{"formula": "hexagonal Mg4Rh2SnGe", "sg": "P-6m2, no. 187", "case": "(11-20) slab, 8.8 Å film", "xc": "GGA-PBEsol", "work function [eV]": 4.16}
{"formula": "tetragonal Pd4As", "sg": "P-421c, no. 114", "case": "(001) slab, 8.5 Å film", "xc": "GGA-PBEsol", "work function [eV]": 4.77}
{"formula": "trigonal ScIn2N3", "sg": "P-3m1, no. 164", "case": "(10-10) slab, 8.5 Å film", "xc": "GGA-PBEsol", "work function [eV]": 5.13}
{"formula": "rhombohedral Mg2Sc2Ag3", "sg": "R-3m, no. 166", "case": "(0001) slab, 14.2 Å film", "xc": "BLYP", "work function [eV]": 2.77}
{"formula": "trigonal Rh3NiGa2", "sg": "P-3m1, no. 164", "case": "(11-20) slab, 8.4 Å film", "xc": "HSE", "work function [eV]": 4.59}
{"formula": "hexagonal HfFe6Sn6", "sg": "P6/mmm, no. 191", "case": "(10-11) slab, 4.1 Å film", "xc": "r²SCAN", "remark": "not the ground state", "work function [eV]": 4.57}
{"formula": "tetragonal ScZrRuAg", "sg": "P4mm, no. 99", "case": "(110) slab, 4.5 Å film", "xc": "r2SCAN+D3(BJ)", "work function [eV]": 3.66}
{"formula": "orthorhombic AuAg2", "sg": "Immm, no. 71", "case": "(100) slab, 8.5 Å film", "xc": "GGA-PBEsol", "remark": "doubtful", "work function [eV]": 4.52}
{"formula": "Ir4Al", "sg": "I4/m", "case": "(100) surface, 9.0 Å film", "xc": "r²SCAN", "work function [eV]": 4.84}
{"formula": "Ti2WRu", "sg": "P4/mmm", "case": "(110) surface, 6.5 Å film", "xc": "optB88-vdW", "work function [eV]": 4.74}
{"formula": "tetragonal Sc4FeZn3", "sg": "P4/mmm, no. 123", "case": "(110) slab, 6.8 Å film", "xc": "HSE", "remark": "doubtful", "work function [eV]": 3.82}
{"formula": "HfCu2Al", "sg": "P63/mmc", "case": "(10-10) surface, 7.2 Å film", "xc": "r²SCAN", "work function [eV]": 4.01}
{"formula": "hexagonal CoGa2Al6", "sg": "P-62m, no. 189", "case": "(10-10) slab, 17.8 Å film", "xc": "GGA-PBEsol", "work function [eV]": 4.35}
{"formula": "orthorhombic Mn2Rh3Ge", "sg": "Cmmm, no. 65", "case": "(010) slab, 19.2 Å film", "xc": "HSE", "work function [eV]": 4.55}
{"formula": "tetragonal Sn4SbAs2", "sg": "I-42m, no. 121", "case": "(101) slab, 10.5 Å film", "xc": "DFT-LDA", "work function [eV]": 4.47}
{"formula": "tetragonal Mg5Pd4In4", "sg": "I4/m, no. 87", "case": "(101) slab, 9.9 Å film", "xc": "GGA-PBEsol", "work function [eV]": 3.77}
{"formula": "cubic WRuGe2", "sg": "Fm-3m, no. 225", "case": "(110) slab, 4.3 Å film", "xc": "r²SCAN", "work function [eV]": 4.76}
{"formula": "MgZrSb", "case": "(100) film, about 11 Å thick (on the ordered crystal's own axes)", "xc": "HSE", "work function [eV]": 4.01}
{"formula": "NbMo6", "sg": "R-3", "case": "(10-10) surface, 3.4 Å film", "xc": "r2SCAN+SOC", "work function [eV]": 4.38}
{"formula": "cubic TiMnRuSn", "sg": "F-43m, no. 216", "case": "(110) slab, 6.5 Å film", "xc": "MVS", "remark": "doubtful", "work function [eV]": 4.35}
{"formula": "HfZrS2Te2", "sg": "Cm", "case": "sheet, 2 layers", "xc": "rVV10", "work function [eV]": 5.10}
{"formula": "WCr", "sg": "P4/nmm", "case": "(001) surface, 18.0 Å film", "xc": "r²SCAN", "work function [eV]": 4.29}
{"formula": "cubic YbPdBi", "sg": "F-43m, no. 216", "case": "(110) slab, 4.7 Å film", "xc": "BLYP", "work function [eV]": 3.40}
{"formula": "MgNi2Si2", "case": "slab cut parallel to the (100) plane, about 11 Å thick (on the ordered crystal's own axes)", "xc": "GGA-PBEsol", "work function [eV]": 4.64}